Calculated properties

We ran r2SCAN+rVV10 on MgO<sub>2</sub>F<sub>2</sub> (C2/m) and found that its Bader partial charge averaged over Mg sites is 1.79 e, its Bader partial charge averaged over O sites is 0.00 e and its Bader partial charge averaged over F sites is -0.89 e.
We ran DFT (r2SCAN) on RhCr<sub>4</sub>CuSe<sub>8</sub> (F-43m) and found that its Bader partial charge averaged over Cu sites is 0.49 e, its Bader partial charge averaged over Cr sites is 1.22 e, its Bader partial charge averaged over Rh sites is 0.28 e and its Bader partial charge averaged over Se sites is -0.71 e.
We ran DFT (r2SCAN) on CrAlMgS<sub>4</sub> (Imma) and found that its Bader partial charge averaged over Mg sites is 1.67 e, its Bader partial charge averaged over Al sites is 2.37 e, its Bader partial charge averaged over Cr sites is 1.44 e and its Bader partial charge averaged over S sites is -1.37 e.
When Ni2Cu3Zn4 (C2/m) is calculated with DFT (r2SCAN), the Bader partial charge averaged over Ni sites is -0.25 e, the Bader partial charge averaged over Cu sites is -0.10 e and the Bader partial charge averaged over Zn sites is 0.20 e.